Simulation summary

| Formula | Symmetry | Case | Theory | Remark | Magnetization M [μ_B/atom] |
|---|---|---|---|---|---|
| monoclinic Mg3VO4 | P2/c, monoclinic | ε_biax = -1.2% in the (100) plane | HSE06 hybrid DFT | - | 0.00 |
| cubic CrGe | P213, cubic | - | rev-vdW-DF2 | - | 0.47 |
| MnHgCl2 | C2/m | +2.4% biaxial strain in the (010) plane | PBEsol+SOC | - | 0.00 |
| tetragonal Ba2Mn3As2O2 | I-4m2, tetragonal | - | PBEsol+U | - | 0.55 |
| tetragonal Fe2CoPd2Ni | P4mm, tetragonal | - | r2SCAN+rVV10 | - | 1.58 |
| Mn2Fe4Al3In3 | I4/mmm | - | LDA+SOC | - | 1.09 |
| Ca2Mn4N2AsP | Amm2 | - | HSE06 hybrid DFT | not the ground state | 1.12 |
| tetragonal Li3UO4 | I4/mmm, tetragonal | under uniaxial strain of +1% in the [100] direction | OFR2 | - | 0.12 |